First-principles data

Compound & Space group & System & experiment & Method & Remark & Result \\
\hline
Ba$_{2}$ScSbS$_{6}$ & Fm$\bar{3}$m & - & - & LDA & - & density 4.432 g/cm³; mean distance to the nearest neighbour 2.656 Å; lattice constant a 9.830 Å; mean distance from the Sc site to its 6 nearest neighbours 2.466 Å \\
Bi$_{4}$PO$_{4}$Br & C2/m & - & - & PBEsol & - & volume 18.6 Å³ per atom \\
Ga$_{4}$NAs$_{3}$ & Cmmm & - & - & GFN1-xTB (tight binding) & - & volume 17.2 Å³ per atom \\
TaP & I41md & -2.4% uniaxial strain along [100] & - & PET-OMAD-S (machine-learned potential) & - & lowest optical phonon at the zone centre (negative if imaginary) 133.5 cm⁻¹ \\
L12 YIn$_{3}$ & - & - & - & CHGNet 0.3.0 (machine-learned potential) & without LO-TO splitting & highest zone-center phonon frequency 70 cm⁻¹ \\
bismuth monotelluride & Fm$\bar{3}$m & +1% biaxial strain in the (110) plane & - & LDA & - & lowest optical phonon at the zone centre (negative if imaginary) 101.0 cm⁻¹ \\
Pb$_{3}$Zn$_{2}$S$_{3}$Se$_{2}$ & Cm & - & - & PET-OMat-S (machine-learned potential) & - & shear modulus (Hill average) 11.63 GPa; Young's modulus (Hill average) 31.04 GPa; Poisson's ratio (Hill average) 0.334; longitudinal speed of sound in a polycrystal 2.805 km/s; transverse speed of sound in a polycrystal 1.400 km/s; elastic Debye temperature 153.7 K \\
cubic zirconium oxide & Fm$\bar{3}$m & - & Poisson's ratio = 0.31 (cubic, 298 K); ZrO2 (phase not stated): longitudinal speed of sound = 7020 m/s, or 7.02 km/s (ceramic, sample density 5.70 g/cm3), transverse speed of sound = 3660 m/s (ceramic, sample density 5.70 g/cm3) & PBEsol & - & Poisson's ratio (Hill average) 0.307; longitudinal speed of sound in a polycrystal 8.003 km/s; transverse speed of sound in a polycrystal 4.223 km/s; elastic Debye temperature 636.8 K \\